| compound | symmetry | theory | result |
|---|---|---|---|
| Al5As2Sb3 | I-4m2 | r2SCANh | calculated band gap 1.58 eV |
| hexagonal Sc2ZnAl3 | P6_3/mmc, no. 194 | LDA | density of states within about 0.4 eV of the Fermi level 0.694 states/eV per atom |